FePt4 [C2] by r2SCAN → volume per atom 14.9 A^3/atom